When the (0001) surface plane of Li4BaAs2 (R-3m, rhombohedral) is calculated with r2SCAN+rVV10, the ionization energy is 3.54 eV.
When the (100) surface of BaThS4 (P21) (against: TiO2) is calculated with r2SCAN+rVV10, the semilocal ionisation energy is 5.36 eV and the semilocal electron affinity is 4.08 eV.
We ran r2SCAN on Sr2Ga2O5 (P21/c) and found that its formation energy is -2.51 eV/atom.
We ran r2SCAN+U+rVV10 on the (100) surface of CuPd(HCO3)(NO3)3 (P21) and found that its surface energy is 0.12 J/m2.
We ran r2SCAN on Ni4GeSi3 (P21/m, monoclinic) and found that its formation energy is -0.41 eV/atom.
We ran r2SCAN on Ru2Rh2Al3Sn2 (I4/mmm, tetragonal) and found that its density is 8.54 g/cm³, its cohesive energy is 5.16 eV/atom and its states at Fermi level is 0.401 per eV per atom.
When Rb6In2NHS5 (P1, triclinic) (start: r²SCAN) is calculated with G₀W₀@r2SCAN, the least direct gap by G0W0 from r2SCAN is 3.75 eV and the excess of the least direct gap over the band gap by G0W0 from r2SCAN is 0.04 eV.
When PbCeTh2O8 (P4/mmm) is calculated with r2SCAN, the volume is 14.0 Å³/atom.
When the (-111) surface plane of Hg3Cd8MoAsTe8Se3 (P1, triclinic) is calculated with r2SCAN+rVV10, the surface energy is 0.33 J/m2.
We ran r2SCAN on Rb4InHf2SnTaO12 (P3m1, trigonal) and found that its formation energy is -2.59 eV/atom.
We ran r2SCAN on Ir3BeSi2 (P-3m1, trigonal) and found that its net magnetic moment is 0.15 μB/atom.
When the (010) surface plane of orthorhombic sodium tantalate (Pnma, orthorhombic) is calculated with r2SCAN (remark: may be polar), the surface energy is 1.79 J/m2.